## hexagonal CuY2As2 (P63/mmc, hexagonal)
HSE results
average DOS within approximately ±0.4 eV of the Fermi level: 0.276 states/eV per atom

## triclinic PtNb5 (P-1, triclinic)
BEEF-vdW results
average DOS within approximately ±0.4 eV of the Fermi level: 0.856 states/eV per atom

## monoclinic TiZrTe4 (P2/m, monoclinic), vanadium incorporated on the Zr sublattice, substitution level 1/4
PBEsol+SOC results
average DOS within approximately ±0.4 eV of the Fermi level: 0.509 states/eV per atom
total spin moment per cell: 2.111 μ_B
max. atomic spin moment m_s: 1.670 μ_B
maximum absolute m_orb over all atomic sites: 0.014 μ_B

## B2 CoFe (Pm-3m), Be substituting for Co, 1 in 16
GGA-PBEsol results
average DOS within approximately ±0.4 eV of the Fermi level: 0.902 states/eV per atom
degree of spin polarisation around E_F: -64.73 %
total spin moment per cell: 68.14 μ_B
max. atomic spin moment m_s: 2.665 μ_B

## rhombohedral Pd3Ca2Si (R-3m, rhombohedral), neutral V(Ca) center, supercell size: 24 atoms
r2SCAN+SOC results
average DOS within approximately ±0.4 eV of the Fermi level: 0.308 states/eV per atom

## rhombohedral In3Mg2 (R-3m, rhombohedral), neutral In(Mg) center, supercell size: 35 atoms
LDA results
average DOS within approximately ±0.4 eV of the Fermi level: 0.386 states/eV per atom

## Hf2Cu3Ga (Fmmm), neutral Ga vacancy, 36-atom cell
GGA-PBEsol results
average DOS within approximately ±0.4 eV of the Fermi level: 0.673 states/eV per atom

## D022 Pt3V (I4/mmm, tetragonal), As(Pt) center (site 2 of 2), substitution level 1/24
GGA-PBEsol results
average DOS within approximately ±0.4 eV of the Fermi level: 0.897 states/eV per atom
degree of spin polarisation around E_F: 23.48 %
max. atomic spin moment m_s: 0.709 μ_B

## hexagonal Cr6UP4 (P-6m2, hexagonal), neutral Cr(P) center (9-fold site), supercell size: 33 atoms
r²SCAN results
average DOS within approximately ±0.4 eV of the Fermi level: 1.057 states/eV per atom

## tetragonal ZnPd2Ti (I4/mmm, tetragonal)
optPBE-vdW results
remark: doubtful: the average over energy may be far from the value at the Fermi level itself, and can even change the other way
average DOS within approximately ±0.4 eV of the Fermi level: 0.788 states/eV per atom

## tetragonal NiZnYGe2 (I-4m2, tetragonal), Hf(Y) center, substitution level 1/5
BEEF-vdW results
average DOS within approximately ±0.4 eV of the Fermi level: 0.255 states/eV per atom

## monoclinic Al8Ag4Y (C2/m, monoclinic)
SCAN results
average DOS within approximately ±0.4 eV of the Fermi level: 0.287 states/eV per atom

## VPd3 (Pm-3m)
MS-B86bl results
remark: not the ground state
average DOS within approximately ±0.4 eV of the Fermi level: 0.891 states/eV per atom
degree of spin polarisation around E_F: 59.65 %
max. atomic spin moment m_s: 1.458 μ_B

## orthorhombic Ga3AlAu2Ti2 (Fmmm, orthorhombic)
MS0 results
average DOS within approximately ±0.4 eV of the Fermi level: 0.458 states/eV per atom

## triclinic MoNb2Se6 (P-1, triclinic)
r2SCAN+D3(BJ) results
average DOS within approximately ±0.4 eV of the Fermi level: 0.336 states/eV per atom

## triclinic Zr7P4 (P-1, triclinic), Se(P) center (site 4 of 4), substitution level 1/16
GGA-PBEsol results
average DOS within approximately ±0.4 eV of the Fermi level: 0.676 states/eV per atom